{"compound": "trigonal PbHgSnS3", "space_group": "P3m1", "method": "PBEsol", "remark": "doubtful: the cell is unstable against strain in DFT", "C11 [GPa]": 82.50, "C12 [GPa]": 68.68, "C13 [GPa]": 53.53, "C33 [GPa]": 85.85, "C44 [GPa]": -5.94}
{"compound": "rhombohedral InZn2", "space_group": "R-3m", "method": "HSE12s", "remark": "doubtful: the cell is unstable against strain in DFT", "C11 [GPa]": 35.25, "C12 [GPa]": 56.29, "C13 [GPa]": 37.57, "C33 [GPa]": 72.04, "C44 [GPa]": 18.38}
{"compound": "RbLiBr2", "space_group": "P4/nmm", "method": "LDA", "remark": "doubtful: the cell is unstable against strain in DFT", "C11 [GPa]": 23.34, "C12 [GPa]": 40.04, "C13 [GPa]": 6.66, "C33 [GPa]": 44.33, "C44 [GPa]": 3.59}
{"compound": "tetragonal LaSc2In3", "space_group": "P4/mmm", "method": "PET-OMat-S (machine-learned potential)", "C11 [GPa]": 55.11, "C12 [GPa]": 61.97, "C13 [GPa]": 53.56, "C33 [GPa]": 74.28, "C44 [GPa]": 50.79}
{"compound": "hexagonal RbKHgP", "space_group": "P6_3mc", "method": "PET-OMat-S (machine-learned potential)", "C11 [GPa]": 23.73, "C12 [GPa]": 25.98, "C13 [GPa]": 9.81, "C33 [GPa]": 22.46, "C44 [GPa]": 9.74}
{"compound": "CaZrO3", "space_group": "R-3c", "method": "MACE-MPA-0 (machine-learned potential)", "C11 [GPa]": 261.3, "C12 [GPa]": 153.3, "C13 [GPa]": 91.60, "C33 [GPa]": 205.7, "C44 [GPa]": -0.33}
{"compound": "rhombohedral Pb7S5Se2", "space_group": "R3m", "method": "PET-OMAD-S (machine-learned potential)", "C11 [GPa]": 54.83, "C12 [GPa]": 47.06, "C13 [GPa]": 4.78, "C33 [GPa]": 19.30, "C44 [GPa]": 13.94}
{"compound": "tetragonal Zr8Pd", "space_group": "I4/mmm", "method": "PET-MAD-S 1.6 (machine-learned potential)", "C11 [GPa]": -55.88, "C12 [GPa]": 222.4, "C13 [GPa]": 72.66, "C33 [GPa]": 109.1, "C44 [GPa]": 41.86}
{"compound": "cubic Mg2HgPb", "space_group": "Fm-3m", "method": "vdW-DF2", "C11 [GPa]": 43.14, "C12 [GPa]": 23.16, "C44 [GPa]": 0.09}
{"compound": "CaCuGeH", "space_group": "P4/nmm", "method": "MACE-MPA-0 (machine-learned potential)", "C11 [GPa]": 95.92, "C12 [GPa]": 17.88, "C13 [GPa]": 35.87, "C33 [GPa]": 61.35, "C44 [GPa]": -10.21}
{"compound": "tetragonal RbK2TaSe4", "space_group": "I-42m", "method": "N12", "remark": "doubtful: the cell is unstable against strain in DFT", "C11 [GPa]": 30.47, "C12 [GPa]": 6.85, "C13 [GPa]": 7.71, "C33 [GPa]": 17.80, "C44 [GPa]": 1.45}
{"compound": "rhombohedral TaSi3C4", "space_group": "R3m", "method": "PBEsol", "remark": "doubtful: the cell is unstable against strain in DFT", "C11 [GPa]": 418.9, "C12 [GPa]": 132.0, "C13 [GPa]": 93.55, "C33 [GPa]": 462.9, "C44 [GPa]": -99.60}
{"compound": "tetragonal Nb3FeRh2", "space_group": "P4/mmm", "method": "HSE06", "remark": "doubtful", "C11 [GPa]": 209.4, "C12 [GPa]": 118.5, "C13 [GPa]": 160.5, "C33 [GPa]": 270.8, "C44 [GPa]": -60.75}
{"compound": "VPd2Al", "space_group": "Fm-3m", "method": "SevenNet-0 (machine-learned potential)", "remark": "not the ground state", "C11 [GPa]": 140.4, "C12 [GPa]": 178.4, "C44 [GPa]": 39.65}
{"compound": "cubic RhNiCuSn", "space_group": "F-43m", "method": "PBEsol", "remark": "doubtful: the cell is unstable against strain in DFT", "C11 [GPa]": 160.2, "C12 [GPa]": 200.9, "C44 [GPa]": 92.72}
{"compound": "rhombohedral CaZn3O4", "space_group": "R3m", "method": "PET-MAD-S 1.6 (machine-learned potential)", "remark": "doubtful: the cell is unstable against strain in DFT", "C11 [GPa]": 156.8, "C12 [GPa]": 121.1, "C13 [GPa]": 80.94, "C33 [GPa]": 213.7, "C44 [GPa]": -66.93}